Computed values

amorphous SiO₂ surface with an OH density of 4.1 nm⁻², etch step (*O)SiF3 + HF(g) + NH3(g) → *OH + NH3(g) + SiF4(g) (HF breaking the last Si-O back bond, with NH3 as the proton's relay; once the site has reacted with 1 HF), at a site where one Si atom starts bonded to F at 1.56, F at 1.57, F at 1.57, O at 1.59 Å, 1.45 nm² cell
functional: HSE06-D3(BJ)//r2SCAN+rVV10
remark: r2SCAN+rVV10 missed its lab check on barriers; a barrierless path may exist; a higher saddle may lie on the way; one patch of a glass that a learned potential made; one site of one small amorphous model; the saddle covers only a later part of the step; the surface is metastable, as it has a lower form
activation barrier (from the adsorbed state): 0.62 eV
transition-state energy (relative to the separated reactants): -0.98 eV

reaction Zr(CH3NCH2)(N(CH3)2)2(Cp)* → Zr(N(CH3)2)2(Cp)* + CH3NCH2* on Al-terminated D023-ZrAl3(110)
functional: harmonic transition-state theory on optB88-vdW//rev-vdW-DF2
remark: the same calculation in rev-vdW-DF2 missed its lab check on barriers
log10 of the forward rate constant in s⁻¹ (200 °C): 4.8
log10 of the forward rate constant in s⁻¹ (300 °C): 6.0
log10 of the forward rate constant in s⁻¹ (400 °C): 6.9
log10 of the backward rate constant in s⁻¹ (300 °C, per site at unit coverages): 1.9

amorphous indium-zinc oxide (1:5 In:Zn), Zn atom (bonded to 4 O; 2.82 Å from the defect) at interstitial H (charge +1; as a hydroxyl; nearest metals Zn at 2.4 Å, Zn at 2.4 Å, Zn at 2.5 Å, Zn at 2.8 Å and Zn at 2.8 Å)
functional: r2SCAN meta-GGA
remark: not checked against measurements; a learned potential made the glass; without the cell's charged background, about 0.2 eV higher per unit of positive charge; with the core hole its sign may differ
initial-state Zn 1s binding-energy shift (relative to its element's mean in the defect-free film): -0.20 eV
initial-state Zn 1s binding-energy shift (relative to the same atom without the defect): -0.13 eV

wurtzite gallium mononitride, Pd on the Ga site (Pd_Ga), charge +1, spin 1, about C3v symmetry, nucleus: Ga with 4 N at 1.93 to 1.98 Å, 3.18 Å from the atom with the most spin, mean of 3 alike
functional: HSE06 hybrid DFT
remark: the isotropic part lacks core polarization
principal ⁶⁹Ga hyperfine value (smallest in size): -17.5 MHz
principal ⁶⁹Ga hyperfine value (middle in size): -18.8 MHz
principal ⁶⁹Ga hyperfine value (largest in size): -19.2 MHz

interfacial Ge in the Mo(110)/N-TiN(111) coincidence interface (N-terminated TiN), substituting on the most compressed Mo site, one solute atom per 0.98 nm², matched at 14:13 surface cells, rotated by 0.8°, TiN strained by 0.2% and -2.7%
functional: r2SCAN meta-GGA
remark: not checked against measurements; an idealized interface, with no sites tried inside the TiN
segregation energy from a substitutional site in bulk Mo (negative if bound): 1.96 eV

iridium monosilicide (IrSi) (Pnma), Au diffusing by the vacancy mechanism, on Ir's site, paired with a vacancy of Ir, axes b < a < c
functional: RPBE on r2SCAN geometries
remark: the same calculation in r2SCAN missed its lab check; an upper bound
activation energy of diffusion at a fixed vacancy concentration: 2.80 eV

amorphous indium-gallium oxide (3:1 In:Ga), O atom (neighbours Ga at 1.87 Å (which has 4 O), Ga at 1.92 Å (4 O), In at 2.33 Å (6 O), In at 2.34 Å (5 O); 2.58 Å from the defect) at an O vacancy (charge +2; the missing O was bonded to 2 In and 2 Ga; nearest metals Ga at 2.2 Å, Ga at 2.3 Å, In at 2.3 Å, In at 2.4 Å and Ga at 3.6 Å), 1 eV broadening, energy scale calibrated to ZnO's measured peak
functional: LAK with a full core hole on r2SCAN geometries
remark: such values missed their lab check; a learned potential made the glass
onset of the O K-edge absorption (where the cross-section reaches 0.25 Mb): 532.33 eV
centroid of the O K-edge absorption (over 528 to 548 eV): 538.69 eV
peak energy of the O K-edge absorption (1st of 3 peaks): 533.8 eV
peak energy of the O K-edge absorption (2nd of 3 peaks): 541.0 eV
peak energy of the O K-edge absorption (3rd of 3 peaks): 547.1 eV

vanadium metal (V) (Im3̄m), B in an interstitial position (Bᵢ), most stable site, B next to 6 V, B taken from α-rhombohedral B
functional: r2SCAN meta-GGA
remark: this method missed its lab check on heats of solution; run without spin, though r2SCAN would give the crystal moments
solution energy (without zero-point energy): 0.03 eV

monoclinic hafnium dioxide (P2₁/c), Lu–Sn defect pair (Lu_Hf–Sn_Hf), charge -1, atom: Lu with 7 O at 2.15 to 2.35 Å, part of the defect
functional: r2SCAN ΔSCF
remark: such values missed their lab check, which had only other elements
core-level Lu 4d binding-energy shift (relative to Lu on Hf's site at charge -1): 0.08 eV
initial-state part of the Lu 4d shift (relative to Lu on Hf's site at charge -1): 0.07 eV
final-state (screening) part of the Lu 4d shift (relative to Lu on Hf's site at charge -1): 0.01 eV

non-crystalline Ga₂O₃, Ga atom (bonded to 4 O; 3.70 Å from the defect) at an O vacancy holding one H (charge +1; as H on metal; the missing O was bonded to 3 Ga; nearest metals Ga at 1.8 Å, Ga at 2.2 Å, Ga at 2.3 Å, Ga at 3.1 Å and Ga at 3.6 Å)
functional: LAK on r2SCAN geometries
remark: such values missed their lab check; a learned potential made the glass; the sign means little, as η is near 1
quadrupole coupling C_Q of ⁷¹Ga: -13.0 MHz

bare W(110) slab, surface W atom (bonded to 10 W, and to Cl and Sn of the adsorbate; 0.1 Å above the adsorbate-free surface's top heavy atom; one of 2 alike) beside reacted SnCl4 (split into Sn (on W) and 4 × Cl (on W)), coverage 0.88 per nm²
functional: PBEsol ΔSCF on r2SCAN+rVV10 geometries
remark: its lab check passed, but had no case like this; other products may be lower
core-level W 4f7/2 binding energy (from the Fermi level, calibrated to one measured line): 31.23 eV
core-level W 4f7/2 binding-energy shift (relative to the substrate's own line): -0.16 eV

adsorbate-free Ir(111) surface, ordered monolayer of the phosphonic acid C2H7O3P (R-PO(OH)2 → RPO3H* + ½ H2, R = ethyl), 4.49 molecules per nm², 2 per cell
functional: r2SCAN+rVV10 on rev-vdW-DF2 geometries
remark: not checked against measurements; a thicker slab probably binds a little more strongly
reaction energy per molecule (from the uncoated surface and the gas, negative if favourable): -1.62 eV